MgV2Cl6 [C2/m], sheet, 2 layers by DFT-r2SCAN (remark: not the ground state) => magnetic moment per atom 0.67 μ_B/atom
cobalt(II) telluride [P4/nmm], Fe_Co, site fraction 1/16 by r²SCAN+rVV10 => unit-cell parameter a 3.708 Å, unit-cell parameter c 6.435 Å, average distance from the dopant site to its 8 nearest neighbors 2.604 Å, relative change in mean atomic volume 6.321 %